[DFT-PBEsol] intermetallic Mn4Fe3Ni (space group Fmm2): mean bond length at the Ni site for 12-fold coordination = 2.428 Å
[DFT-PBEsol] intermetallic Ni5AuAg2 (space group Fmm2): mean bond length at the Ni site for 12-fold coordination = 2.618 Å
[DFT-PBEsol] intermetallic Ti2Ni3 (space group C2/m): mean bond length at the Ni site for 12-fold coordination = 2.588 Å
[DFT-r2SCAN] intermetallic TiNi2Pt2 (space group C2/m): mean bond length at the Ni site for 12-fold coordination = 2.655 Å, mean bond length at the Pt site for 12-fold coordination = 2.672 Å
[DFT-r2SCAN] Ta2NiIrPt2Zn2 (space group C222): mean bond length at the Ni site for 12-fold coordination = 2.741 Å